DFT results

compound & symmetry & case & functional & density of states N(E) averaged over approximately EF ± 0.4 eV [states/eV per atom] & elastic strain energy [meV/atom] & average in-plane stress (σxx + σyy)/2 (tensile > 0) [GPa] \\
\hline
HfCoGe & Pnma & +1.5% biaxial strain in the (010) plane & PBEsol & 0.695 & 5.263 & 3.827 \\